Calculated properties

crystal, symmetry, theory, result
Mg3P2 (magnesium phosphide), #137, r²SCAN, average on-site harmonic force constant for magnesium 93 N/m; average on-site harmonic force constant for phosphorus 134 N/m
Ti4N3, #166, r²SCAN, average on-site harmonic force constant for titanium 223 N/m; average on-site harmonic force constant for nitrogen 244 N/m
CaCo2Ga3, #63, r²SCAN, average on-site harmonic force constant for calcium 58 N/m; average on-site harmonic force constant for cobalt 141 N/m; average on-site harmonic force constant for gallium 124 N/m
NdNbO4 (neodymium niobate), #15, r²SCAN, average on-site harmonic force constant for neodymium 214 N/m; average on-site harmonic force constant for niobium 616 N/m; average on-site harmonic force constant for oxygen 213 N/m
Cs2Ag2HfS4, #21, r2SCAN+rVV10, average on-site harmonic force constant for cesium 27 N/m; average on-site harmonic force constant for silver 56 N/m; average on-site harmonic force constant for hafnium 325 N/m; average on-site harmonic force constant for sulfur 117 N/m
Heusler Co2MnSi, Fm-3m, r²SCAN, average on-site harmonic force constant for cobalt 207 N/m; average on-site harmonic force constant for manganese 235 N/m; average on-site harmonic force constant for silicon 168 N/m
HoTaO4, P2/c, r²SCAN, average on-site harmonic force constant for holmium 226 N/m; average on-site harmonic force constant for tantalum 594 N/m; average on-site harmonic force constant for oxygen 237 N/m
BaAl2O4 (barium aluminate), #40, r²SCAN, average on-site harmonic force constant for barium 89 N/m; average on-site harmonic force constant for aluminum 479 N/m; average on-site harmonic force constant for oxygen 269 N/m